Computed values

Na2TiO3 (C2/c, monoclinic) by DFT-HSE06 -> smallest interatomic separation 1.762 Å
Mo2As3 (P21/m) by DFT-r2SCAN -> smallest interatomic separation 2.503 Å
KBiO2 (C2/c, monoclinic) by DFT-HSE06 -> smallest interatomic separation 2.069 Å
CdZnSeTe (Cc, monoclinic) by DFT-HSE06 -> smallest interatomic separation 2.488 Å
TiVO3 (P21/m, monoclinic) by DFT-r2SCAN -> smallest interatomic separation 1.908 Å
K2SrCd2O4 (C2/m, monoclinic) by DFT-HSE06 -> smallest interatomic separation 2.088 Å
Bi2InS4Cl (C2/m, monoclinic) by DFT-r2SCAN -> smallest interatomic separation 2.583 Å
In3Al2AsSb4 (C2, monoclinic) by DFT-HSE06 -> smallest interatomic separation 2.492 Å
Ti4TaRu (C2/m, monoclinic) by DFT-r2SCAN -> smallest interatomic separation 2.529 Å
Sc5TiAs6 (C2/m, monoclinic) by DFT-r2SCAN -> smallest interatomic separation 2.645 Å
La3In2Ga2 (C2/m) by DFT-r2SCAN -> smallest interatomic separation 2.530 Å
In2Ga2S3Se3 (C2, monoclinic) by DFT-PBEsol -> smallest interatomic separation 2.381 Å
Pb6S5Te (C2/m, monoclinic) by DFT-HSE06 -> smallest interatomic separation 2.885 Å
Ga3Al2N2P3 (Cm) by DFT-HSE06 -> smallest interatomic separation 1.900 Å
BaWN3 (C2/m, monoclinic) by DFT-HSE06 -> smallest interatomic separation 1.317 Å
CuCd2InSe4 (Cm, monoclinic) by DFT-r2SCAN -> smallest interatomic separation 2.441 Å
Au5Sn2Sb2 (C2/m) by DFT-PBEsol -> smallest interatomic separation 2.767 Å
Hg3Se2Te (Cc, monoclinic) by DFT-r2SCAN -> smallest interatomic separation 2.668 Å
Mg2GeSi2O8 (C2/m, monoclinic) by DFT-r2SCAN -> smallest interatomic separation 1.612 Å
thallium hexafluoroantimonate (TlSbF6) (C2/m, monoclinic) by DFT-PBEsol -> smallest interatomic separation 1.906 Å
Y2CrMnO6 (P21/c) by DFT-HSE06 (remark: not the ground state) -> smallest interatomic separation 1.892 Å
V9Ir (C2/m, monoclinic) by DFT-r2SCAN -> smallest interatomic separation 2.511 Å
wolframite-type FeMoO4 (P2/c) by DFT-r2SCAN -> smallest interatomic separation 1.818 Å
HfNbTi2C4 (Cm, monoclinic) by DFT-r2SCAN -> smallest interatomic separation 2.165 Å